r2SCAN+rVV10//rev-vdW-DF2 run on NH₃-covered Mo(321), slab cell with a surface area of 1.11 nm² finished: average adsorption energy per adsorbate at a coverage of 0.9 nm⁻² (negative if bound) = -1.30 eV, average adsorption energy per adsorbate at a coverage of 3.6 nm⁻² (negative if bound) = -1.09 eV, average adsorption energy per adsorbate at a coverage of 5.4 nm⁻² (negative if bound) = -0.97 eV, average adsorption energy per adsorbate at a coverage of 7.2 nm⁻² (negative if bound) = -0.83 eV
r2SCAN+rVV10//rev-vdW-DF2 run on layer of NO adsorbed on the nickel/silicon-terminated (010) face of NiSi (indexed with b < a < c), slab cell with a surface area of 1.16 nm² (remark: not checked against measurements; the surface itself rearranges; at best metastable in rev-vdW-DF2; a forced packing, past saturation) finished: average adsorption energy per adsorbate at a coverage of 14.7 nm⁻² (negative if bound) = -1.32 eV